{"formula": "orthorhombic Ra2IrO5", "sg": "Pnma, #62", "xc": "r2SCAN meta-GGA", "calculated electronic band gap [eV]": 0.8}
{"formula": "orthorhombic Ir3Zn", "sg": "Imm2, #44", "xc": "r2SCAN meta-GGA", "calculated electronic band gap [eV]": 0.0}
{"formula": "orthorhombic MgGa2SnN4", "sg": "Pmn2_1, #31", "xc": "HSE06 hybrid DFT", "calculated electronic band gap [eV]": 2.6}
{"formula": "orthorhombic SrLu2S4", "sg": "Pnma, #62", "xc": "r2SCAN meta-GGA", "calculated electronic band gap [eV]": 2.1}
{"formula": "Pb2ZrTiO6", "sg": "R3", "xc": "DD-r2SCANH with spin-orbit coupling", "calculated electronic band gap [eV]": 4.1}
{"formula": "Ca3Hf2O7", "sg": "Cmc21", "xc": "r2SCAN meta-GGA", "calculated electronic band gap [eV]": 5.0}
{"formula": "tetragonal Ag2CdSnTe4", "sg": "I-42m, #121", "xc": "HSE06+D3", "calculated electronic band gap [eV]": 0.7}
{"formula": "tetragonal Bi2CdO2Se2", "sg": "P-4m2, #115", "xc": "HSE06 hybrid DFT", "calculated electronic band gap [eV]": 1.6}